Computed values

crystal & symmetry & method & result \\
\hline
Rb3Cu8Se6 & C2/m & r2SCAN meta-GGA & absorption of a small sphere in water (400 to 700 nm) 7.5 μm²/μm³; absorption of a small sphere in water (700 to 1350 nm) 2.9 μm²/μm³ \\
AgB2PO6 & C2/c & r2SCAN+rVV10 & elastic constant (C44) 35.1 GPa; elastic constant (C55) 31.2 GPa; elastic constant (C66) 18.8 GPa; elastic constant (C15) 1.7 GPa; elastic constant (C25) 4.9 GPa; elastic constant (C35) -21.7 GPa \\
PrTa3O9 & P2_1/m & r2SCAN shifted to the HSE06 gap & refractive index at 589 nm (at 16° from c) 2.11; refractive index at 589 nm (at 19° from a) 2.18; refractive index at 589 nm (along b) 2.22 \\
Ba2RhPdGa6 & R-3m & r2SCAN meta-GGA & elastic constant (C11) 129 GPa; elastic constant (C12) 52.3 GPa; elastic constant (C13) 44.1 GPa; elastic constant (C33) 125 GPa; elastic constant (C44) 44.0 GPa; elastic constant (C14) -17.7 GPa \\